{"compound": "MgTi8S16", "space_group": "P-3m1", "method": "r2SCAN+rVV10", "shear modulus G [GPa]": 33.9, "Young modulus [GPa]": 82.7, "Poisson's ratio (μ)": 0.22, "density [g/cc]": 3.21, "bulk modulus under hydrostatic loading [GPa]": 43.2, "universal elastic anisotropy index": 2.3}